Computed values

With rev-vdW-DF2, we obtain for η2-CuAl(001) (Al/Cu-terminated, axes b < c < a) with a NH2 adlayer (lateral cell area: 1.23 nm²) (remark: not checked against measurements; the surface itself rearranges; at best metastable in rev-vdW-DF2; may be far too high, as forms that rebuild the surface were set aside) an average formation energy per adsorbate at a coverage of 9.7 nm⁻², relative to gas-phase NH3 and H2 of -0.73 eV.
Calculations on the iridium (100) surface with adsorbed NH (lateral cell area: 1.19 nm²) with rev-vdW-DF2 (remark: the surface itself rearranges; at best metastable in rev-vdW-DF2; a forced packing, past saturation) yield an average formation energy per adsorbate at a coverage of 14.3 nm⁻², relative to gas-phase NH3 and H2 of 0.61 eV.
With rev-vdW-DF2, we obtain for an adlayer of CH on Rh(100) (1.16 nm² cell) an average formation energy per adsorbate at a coverage of 0.9 nm⁻², relative to gas-phase CH4 and H2 of 0.31 eV, an average formation energy per adsorbate at a coverage of 3.4 nm⁻², relative to gas-phase CH4 and H2 of 0.30 eV, an average formation energy per adsorbate at a coverage of 5.2 nm⁻², relative to gas-phase CH4 and H2 of 0.33 eV, an average formation energy per adsorbate at a coverage of 6.9 nm⁻², relative to gas-phase CH4 and H2 of 0.36 eV, an average formation energy per adsorbate at a coverage of 7.7 nm⁻², relative to gas-phase CH4 and H2 of 0.47 eV and an average formation energy per adsorbate at a coverage of 8.6 nm⁻², relative to gas-phase CH4 and H2 of 0.56 eV.
With r2SCAN+rVV10//rev-vdW-DF2, we obtain for an adlayer of TiCp on Si/Ti-terminated Ti5Si3(0001) (lateral cell area: 1.44 nm²) (remark: not checked against measurements; run without spin, with rev-vdW-DF2's change with spin added; the program warned about an electronic state) an integral formation energy per adsorbate at 0.7 nm⁻², Ti(s)/CH4(g)/H2(g) references of 3.80 eV, an integral formation energy per adsorbate at 1.4 nm⁻², Ti(s)/CH4(g)/H2(g) references of 3.82 eV and an integral formation energy per adsorbate at 2.8 nm⁻², Ti(s)/CH4(g)/H2(g) references of 3.90 eV.